We ran r2SCAN+rVV10 on CsLuZn2Te4 (space group P-3m1) and found that its net spin moment is 0.00 Bohr magnetons per atom.
When As4 Ir6 K1 Si2 Sr2 (space group I4/mmm) is calculated with DFT (r2SCAN), the net spin moment is 0.00 Bohr magnetons per atom.
When B3 Be1 La1 Re1 (space group Cmmm) is calculated with DFT (r2SCAN), the net spin moment is 0.00 Bohr magnetons per atom.
We ran DFT (r2SCAN) on C2 Ge1 Sb2 Ta4 (space group P63/mmc) and found that its net spin moment is 0.00 Bohr magnetons per atom.
We ran DFT (r2SCAN) on aluminum sulfide (space group Cc) and found that its net spin moment is 0.00 Bohr magnetons per atom.
When Ag1 C2 Ga1 O6 (space group R-3) is calculated with r2SCAN+rVV10, the net spin moment is 0.00 Bohr magnetons per atom.
We ran DFT (r2SCAN) on C8 Nb3 Sc6 (space group P-1) and found that its net spin moment is 0.05 Bohr magnetons per atom.
When KYSe2 (space group R-3m) is calculated with r2SCAN+rVV10, the net spin moment is 0.00 Bohr magnetons per atom.
We ran r2SCAN+rVV10 on HgF2·H2O (space group P21) and found that its net spin moment is 0.00 Bohr magnetons per atom.
We ran DFT (r2SCAN) on C1 O1 Ti3 (space group P3112) and found that its net spin moment is 0.00 Bohr magnetons per atom.
When cubic lead zirconate is calculated with hybrid DFT (HSE06), the net spin moment is 0.00 Bohr magnetons per atom.
When In2 Lu1 Na1 Sc2 Se6 (space group Cmcm) is calculated with r2SCAN+rVV10, the net spin moment is 0.00 Bohr magnetons per atom.
When Lu1 Mn1 P1 (space group Pnma) is calculated with DFT (r2SCAN), the net spin moment is 1.00 Bohr magnetons per atom.
When Co2 Hf1 Mo1 Si2 (space group Cmc21) is calculated with r2SCAN+rVV10 (remark: the magnetic order is undecided), the net spin moment is 0.00 Bohr magnetons per atom.
We ran DFT (r2SCAN) on Ta3Ir4Ga (space group C2/m) and found that its net spin moment is 0.00 Bohr magnetons per atom.
When MoPt2-type WPt2 is calculated with DFT (r2SCAN), the net spin moment is 0.00 Bohr magnetons per atom.
When Mg16IrAs7N24 (space group Pm) is calculated with r2SCANh, the net spin moment is 0.00 Bohr magnetons per atom.
We ran DFT (r2SCAN) on Cd6 Ti2 V5 W5 (space group Pmm2) and found that its net spin moment is 0.00 Bohr magnetons per atom.
We ran DFT (PBEsol) on Al1 Nb1 Te2 (space group P-3m1) and found that its net spin moment is 0.00 Bohr magnetons per atom.
When Al3 C4 La1 Si1 (space group C2/m) is calculated with revTPSS, the net spin moment is 0.00 Bohr magnetons per atom.
When Ag9 Li7 Pt2 Sn6 (space group Pmm2) is calculated with DFT (r2SCAN), the net spin moment is 0.00 Bohr magnetons per atom.
When Ga15PbSnSb15 (space group Cm) is calculated with HSEsol, the net spin moment is 0.00 Bohr magnetons per atom.
We ran vdW-DF3-opt2 on Pb1 S1 Se1 Sn1 (space group Cm) and found that its net spin moment is 0.00 Bohr magnetons per atom.
We ran DFT (r2SCAN) on CsLa4Ta5W3O28 (space group P1) and found that its net spin moment is 0.00 Bohr magnetons per atom.
When yttrium orthoaluminate (space group Imma) is calculated with DFT (r2SCAN), the net spin moment is 0.00 Bohr magnetons per atom.
When Al2 Ba1 Te4 (space group P4/nbm) is calculated with r2SCAN+rVV10, the net spin moment is 0.00 Bohr magnetons per atom.
We ran DFT (r2SCAN) on Al3 Ga1 Os2 (space group C2) and found that its net spin moment is 0.00 Bohr magnetons per atom.
When Li1 Pt1 (space group P-6m2) is calculated with DFT (r2SCAN), the net spin moment is 0.00 Bohr magnetons per atom.
We ran r2SCAN+rVV10 on In2SbS2 (space group P-3m1) and found that its net spin moment is 0.00 Bohr magnetons per atom.
When Tl2Ti5O11 (space group P21/m) is calculated with r2SCAN+U+rVV10, the net spin moment is 0.00 Bohr magnetons per atom.
We ran DFT (PBEsol) on O17 Pb12 (space group P2/m) and found that its net spin moment is 0.00 Bohr magnetons per atom.
We ran r2SCAN+rVV10 on Ti14V8SiCH3Se42 (space group R3) (remark: the magnetic order is undecided) and found that its net spin moment is 0.10 Bohr magnetons per atom.